DFT results

Task: estimate the r2SCAN+rVV10 result for AlTeSe<sub>4</sub> (P2/m).
Answer: CIELAB lightness 68, color coordinate a* -2, b* value -3 and C*<sub>ab</sub> 3

Q: What does r²SCAN give for LaPa<sub>3</sub>N<sub>6</sub> (P2<sub>1</sub>/m)?
A: The r2SCAN band gap without spin-orbit coupling is 1.17 eV.

Task: estimate the r2SCAN+U result for Na<sub>4</sub>NiTeO<sub>6</sub> (P-1).
Answer: K<sub>0</sub> 85 GPa

Q: What does r²SCAN give for U<sub>2</sub>Ni<sub>2</sub>In (P4/mbm)?
A: The bulk resistivity times mean free path along the axis where the product is largest is 38.3 ×10⁻¹⁶ Ω m².